compound & symmetry & case & method & S (p-type, 10²⁰ cm⁻³, 600 K, constant τ) [uV/K] & inertial (conductivity) effective mass at 600 K with 10²⁰ holes/cm³ [m_0] & complexity factor N$_v$*K* at a hole doping level of 10²⁰ cm⁻³ and T = 600 K & p-type power factor maximised over carrier concentration at 600 K for a 10 fs scattering time [μW/(cm K²)] & (S²σ)_max for hole doping along the highest-PF axis (CRTA, τ = 10 fs, T = 600 K) [μW/(cm K²)] & ratio of the maximum p-type power factor along the best axis to the worst-axis power factor at the same carrier concentration and 600 K \\
\hline
Sb$_4$Te$_3$Se$_3$ & R3m, #160 & temperature: 600, bands: hse06, doping: 20 & Boltzmann transport at a constant relaxation time (r2SCAN's bands fitted to HSE06's, with spin-orbit coupling) & 168 & 0.22 & 6.5 & 36.5 & 40.9 & 1.5 \\
ZrTeS & C2/m & temperature: 600, bands: hse06, doping: 20 & Boltzmann transport at a constant relaxation time (r2SCAN's bands fitted to HSE06's, with spin-orbit coupling) & 112 & 0.28 & 2.1 & 12.8 & 28.1 & 149.4 \\